DFT results

HSE06+D3(BJ) run on O vacancy near the interface of an amorphous SiO2 layer on a MoS2 monolayer, 4.5 Å into the amorphous SiO2 from interface 1, total charge 0, reaction: Si-Si + a free H atom → Si• + H-Si, or a bridge of H (remark: one path at one site in one model; may include a change elsewhere in the stack; the start is hardly a minimum; not checked against measurements) finished: E_init relative to the isolated neutral site and a free H atom = 0.04 eV